Ni_Si–V_Si defect complex in Ni2Si (Pnma) was studied in r²SCAN + transition-state theory with r²SCAN vibrations (remark: this method missed its lab check on diffusion in compounds; uses lower magnetic states in which it wasn't relaxed), where its log₁₀ of the defect's own diffusivity parallel to b (cm²/s, not multiplied by defect concentration) at 300 °C equals -13.1.
the Ni adatom on Ni/Si-terminated fluorite NiSi2(110) (unreconstructed surface) was studied in RPBE + transition-state theory with r²SCAN vibrations (remark: the same calculation in r2SCAN missed its lab check on pure metals' adatoms; a lower path may exist; this ideal face wouldn't be stable in equilibrium), where its decimal logarithm of the defect diffusivity in cm²/s for surface migration across [-110] at 300 °C equals -13.6.
Within PBEsol + transition-state theory with r²SCAN vibrations, an Au vacancy in AuAl2 (Fm-3m) (remark: the same calculation in r2SCAN missed its lab check on diffusion in compounds) is found to have a log₁₀ of the defect's own diffusivity (cm²/s, not multiplied by defect concentration) at 300 °C of -17.2.
the Al vacancy on Al/Mo-terminated A15 Mo3Al(100) (ideal surface with the energetically preferred termination) was studied in PBEsol + transition-state theory with r²SCAN vibrations (remark: the same calculation in r2SCAN missed its lab check on pure metals' adatoms; a lower path may exist; this ideal face wouldn't be stable in equilibrium), where its log10 of the single-defect diffusivity D in cm²/s at T = 300 °C along the slower of two orthogonal in-plane directions equals -32.2, its stoichiometric-crystal log₁₀ of the surface mass-transport coefficient δD in cm³/s at 100 °C, along the harder of two perpendicular surface diffusion directions equals -89.3, its stoichiometric-crystal log₁₀ of the surface mass-transport coefficient δD in cm³/s at 300 °C, along the harder of two perpendicular surface diffusion directions equals -60.7 and its stoichiometric-crystal log₁₀ of the surface mass-transport coefficient δD in cm³/s at 400 °C, along the harder of two perpendicular surface diffusion directions equals -52.8.
Al vacancy in Cu2Al3 (P-3m1) was studied in PBEsol + transition-state theory with r²SCAN vibrations (remark: the same calculation in r2SCAN missed its lab check on diffusion in compounds; its lowest form is Cu vacancy plus Cu on Al's site), where its log10 D_defect (cm²/s) at 300 °C, in-plane (⊥ c) equals -10.5.
Within PBEsol + transition-state theory with r²SCAN vibrations, a native Al interstitial in Al2Ca (Fd-3m) (remark: the same calculation in r2SCAN missed its lab check on diffusion in compounds) is found to have a log₁₀ of the defect's own diffusivity (cm²/s, not multiplied by defect concentration) at 300 °C of -4.3.
Within r²SCAN + transition-state theory with r²SCAN vibrations, a single tungsten adatom on the (310) surface of body-centered cubic tungsten (unreconstructed surface) (remark: this method missed its lab check) is found to have a decimal logarithm of the defect diffusivity in cm²/s for surface migration across [001] at 300 °C of -27.5, a log10 of the surface diffusivity δD_s perpendicular to [001] in cm³/s at 100 °C of -53.3, a log10 of the surface diffusivity δD_s perpendicular to [001] in cm³/s at 300 °C of -37.8 and a log10 of the surface diffusivity δD_s perpendicular to [001] in cm³/s at 400 °C of -33.5.
Si_Pt–V_Pt defect complex in Pt2Si (I4/mmm) was studied in PBEsol + transition-state theory with r²SCAN vibrations (remark: the same calculation in r2SCAN missed its lab check on diffusion in compounds; a lower path may exist), where its log10 D_defect (cm²/s) at 300 °C, in-plane (⊥ c) equals -11.2.